Calculated properties

[r2SCAN+rVV10] 2×1-reconstructed Si(100) slab with both atoms of every dimer singly Cl-terminated, surface Si atom (bonded to Cl and 2 Si, and to C of the adsorbate; 1.8 Å below the adsorbate-free surface's top heavy atom) beside reacted CF3COOH (inserted into a surface Si-Si bond), coverage 0.85 × 10¹⁴ cm⁻² (remark: other products may be lower): length of the Si–Cl bond = 2.04 Å, d_min(Si–Si) = 2.34 Å, d_max(Si–Si) = 2.36 Å, interatomic distance of the Si-C bond (substrate to adsorbate) = 1.93 Å